HSE06 hybrid DFT run on MgHf2Pd9 (space group P4/mmm), lithium-on-palladium substitution (site 2 of 4), 1 in 18 finished: substitutional energy = 0.63 eV
DFT (PBEsol) run on Zr5In (space group Cmmm), (1 0 0) facet, 6.6 Å film finished: density of states N(E) averaged over approximately EF ± 0.2 eV = 1.466 states/eV per atom
HSE06 hybrid DFT run on Mn2Fe2Co (space group R3m), (11-20) surface, 3.6 Å film finished: magnetization M = 3.08 Bohr magnetons per atom
r2SCAN meta-GGA run on cobalt digermanide (CoGe2) (space group C2/m), (1 0 0) facet, 3.6 Å film (remark: doubtful) finished: density of states N(E) averaged over approximately EF ± 0.2 eV = 0.659 states/eV per atom